Simulation summary

Crystal, Space group, System, Theory, Remark, Bulk modulus B0 [GPa]
ordered In0.5Ga0.5Se, No. 164, -, PET-OMat-S+D3(BJ) (machine-learned potential), -, 30
ordered Ge2.5Si0.5N4, No. 216, -, GGA-PBE, -, 228
CuGeP2, No. 122, -, PET-OMat-S (machine-learned potential), -, 82
In5GaP6, P3m1, -, GFN1-xTB (tight binding), -, 69
Pt3BaO6, No. 65, -, MACE-MPA-0 (machine-learned potential), -, 151
Ca3PbS, Pm-3m, at 1 GPa, PW91, "doubtful: differences from other cells or methods may come from unequal k-meshes, smearings or other settings", 42
TaGaBa2O6, No. 225, -, GGA-PBEsol, -, 169
ordered Ta0.8Nb0.2C, No. 187, -, GGA-PBEsol, -, 305
AlGa5As5Sb, No. 156, -, PET-OMat-S (machine-learned potential), -, 56
GeSiS2Se2, No. 5, -, PET-OMat-S (machine-learned potential), doubtful: it relaxed to a cell whose proportions differ from the given one's by over 8%, 17
SnZnLi2S4, No. 31, -, MACE-MPA-0 (machine-learned potential), -, 40
LuSiGeNbO8, I-4m2, -, MACE-MPA-0 (machine-learned potential), -, 201